DFT results

Sn2SiGeSe8 (P-1) by DFT-r2SCAN (remark: doubtful: it includes the strain energy of another functional's geometry) → ΔE$_{mix}$ vs. P21/c SnGeSe$_4$ and P21/c SnSiSe$_4$ 3.681 meV/atom